{"formula": "La3Cu2S6", "sg": "I4/mmm, No. 139", "xc": "r2SCAN", "Fermi-level density of states [per eV per atom]": 0.094}
{"formula": "Y3Sn2Si2", "sg": "C2/m", "xc": "r2SCAN", "Fermi-level density of states [per eV per atom]": 0.44}
{"formula": "LaIn2Pb", "sg": "P4/mmm, No. 123", "xc": "r2SCAN", "Fermi-level density of states [per eV per atom]": 0.52}
{"formula": "Ca4As2N", "sg": "I4/mmm", "xc": "r2SCAN", "Fermi-level density of states [per eV per atom]": 0.43}
{"formula": "Ca7Pt2Au2", "sg": "Imm2", "xc": "r2SCAN", "Fermi-level density of states [per eV per atom]": 0.42}
{"formula": "Pt8InAl2", "sg": "C2/m, No. 12", "xc": "r2SCAN", "Fermi-level density of states [per eV per atom]": 0.57}
{"formula": "Ca3In3Al", "sg": "C2/m, No. 12", "xc": "r2SCAN", "Fermi-level density of states [per eV per atom]": 0.52}
{"formula": "Ta6Fe5Co", "sg": "Immm, No. 71", "xc": "r2SCAN", "Fermi-level density of states [per eV per atom]": 0.62}
{"formula": "La3Sb2Se", "sg": "P-3m1, No. 164", "xc": "r2SCAN+rVV10", "Fermi-level density of states [per eV per atom]": 0.34}
{"formula": "Mg4NiIn", "sg": "Immm, No. 71", "xc": "r2SCAN", "Fermi-level density of states [per eV per atom]": 0.29}
{"formula": "Ir5Ga3", "sg": "Cmmm, No. 65", "xc": "r2SCAN", "Fermi-level density of states [per eV per atom]": 0.58}
{"formula": "BaZn2Ga", "sg": "R-3m", "xc": "r2SCAN", "Fermi-level density of states [per eV per atom]": 0.66}
{"formula": "SmCu2Sn2", "sg": "P4/nmm", "xc": "r2SCAN", "Fermi-level density of states [per eV per atom]": 0.31}
{"formula": "Ti3Ta", "sg": "Imm2, No. 44", "xc": "r2SCAN", "Fermi-level density of states [per eV per atom]": 1.05}
{"formula": "HfIrIn", "sg": "P-62m", "xc": "r2SCAN", "Fermi-level density of states [per eV per atom]": 0.31}
{"formula": "YTa2Fe9", "sg": "R-3m, No. 166", "xc": "r2SCAN", "Fermi-level density of states [per eV per atom]": 0.49}